{"compound": "In2Se (diindium selenide)", "space_group": "C2/m", "system": "fixed In2Te cell", "method": "PET-OMat-S (machine-learned potential)", "remark": "doubtful: it relaxed to a cell whose proportions differ from the given one's by over 8%; without LO-TO splitting", "top zone-centre optical mode [cm^-1]": 124}
{"compound": "In5N2PAs2", "space_group": "R3m", "system": "+0.8% biaxial strain in the (0001) plane", "method": "r2SCAN", "unit-cell parameter a [Å]": 3.992, "lattice parameter c [Å]": 49.10, "calculated density [g/cm³]": 5.756, "nearest-neighbor distance averaged over all atoms [Å]": 2.370, "shortest bond length from As to its first coordination sphere [Å]": 2.554, "largest As–ligand distance in the first coordination shell [Å]": 2.654}
{"compound": "Ti2WNi", "space_group": "Fm-3m", "method": "PBEsol", "formation energy [eV per atom]": -0.2}
{"compound": "Hf5Pt3", "space_group": "P-4m2", "system": "+1% uniaxial strain along [001]", "method": "PBEsol", "remark": "without LO-TO splitting", "top zone-centre optical mode [cm^-1]": 233}
{"compound": "SrS2O6", "space_group": "R3", "method": "LDA", "V/N [Å^3/atom]": 18}
{"compound": "V5TaIr2", "space_group": "P-4m2", "method": "AM05", "remark": "doubtful: it includes the strain energy of another functional's geometry", "formation energy [eV per atom]": -0.5}
{"compound": "chalcostibite copper antimony disulphide", "space_group": "Pnma", "system": "(001)-plane biaxial strain: -2.4%", "method": "WC", "E(ε) − E(0) [meV per atom]": 7.708, "avg. in-plane stress (+ = tension) [GPa]": -2.600}
{"compound": "K2AuF", "space_group": "R-3m", "method": "PBEsol", "formation energy [eV per atom]": -1.3}
{"compound": "ZrTiNi2Ge4", "space_group": "P4mm", "system": "at 10 GPa", "method": "MS0", "V/N [Å^3/atom]": 14}
{"compound": "AgHg2BS4", "space_group": "Pmn21", "method": "PBEsol", "Debye temperature from elastic constants [K]": 227.6}
{"compound": "Be4TeO7", "space_group": "F-43m", "method": "B1WC", "computed minimum vertical band gap [eV]": 3.222}
{"compound": "Al2S3 (aluminium sulphide)", "space_group": "C2/m", "method": "rVV10", "remark": "without LO-TO splitting", "top zone-centre optical mode [cm^-1]": 520}
{"compound": "Ag2In2SeS3", "space_group": "Pm", "method": "r2SCAN", "average distance d_avg from S to the 4 nearest atoms [Å]": 2.520, "average distance d_avg from Se to the 4 nearest atoms [Å]": 2.718}
{"compound": "HfTa2Nb3N6", "space_group": "P-6m2", "method": "r2SCAN", "DOS within ~0.4 eV of E_F [states/eV per atom]": 0.213}
{"compound": "RuGaGe", "space_group": "F-43m", "method": "SCAN", "DOS within ~0.2 eV of E_F [states/eV per atom]": 0.526, "average Fermi velocity [10⁵ m/s]": 7.430}
{"compound": "Ta4WNb", "space_group": "P4/mmm", "method": "PBEsol", "lowest zone-center optical phonon frequency (negative if imaginary) [cm^-1]": 49.18, "ρ_ab (phonon-limited, 300 K) [μΩ·cm]": 11.60, "phonon-limited resistivity along the c axis at 300 K [μΩ·cm]": 20.72, "e-ph coupling constant": 0.710, "mean free path of electrons at 300 K [nm]": 4.645}